Crystal; Symmetry; System; Functional; Remark; Result
magnesium yttrium oxide (MgY3O); R-3m; lead at the magnesium position, site fraction 1/7; PET-OMAD-S (machine-learned potential); -; substitution energy E_sub -1.2 eV
strontium palladium phosphide (Sr2Pd5P2); P4/mmm; -; DFT (r2SCAN); -; density of states within about 0.4 eV of the Fermi energy 0.350 states/eV per atom
strontium silver copper arsenide (Sr2AgCu3As4); C222; gold at the copper position (4-fold site), site fraction 1/9; DFT (LDA); -; density of states within about 0.4 eV of the Fermi energy 0.348 states/eV per atom
indium nickel germanide (InNiGe); F-43m; -; PET-OMat-S (machine-learned potential); -; "Voigt–Reuss–Hill shear modulus 26.07 GPa; VRH Young's modulus 71.73 GPa; single-crystal elastic constant C11 136.0 GPa; single-crystal elastic constant C12 76.11 GPa; single-crystal elastic constant C44 23.76 GPa; ν_VRH 0.376"
Ba-Au-Sn compound BaAu2Sn; P63/mmc; indium at the tin position, site fraction 1/8; r²SCAN+SOC; -; density of states within about 0.4 eV of the Fermi energy 0.466 states/eV per atom
francium sodium hydride (FrNaH2); P4/nmm; neutral sodium vacancy, 32-atom simulation cell; DFT (r2SCAN); doubtful: the cell's symmetry or starting geometry may have kept it from a lower structure; "total spin magnetic moment of the cell 0.999 Bohr magnetons; maximum spin magnetic moment on a single atom 0.107 Bohr magnetons"
zirconium aluminum nitride (Zr2AlN); R-3m; (11-20) surface plane, 4.8 Å thick; hybrid DFT (HSE06); -; calculated VBM–CBM gap 0.0 eV
Fe-Ir compound Fe2Ir3; R-3m; (10-11) surface plane, 6.9 Å thick; DFT (r2SCAN); -; net magnetization 1.4 μB/atom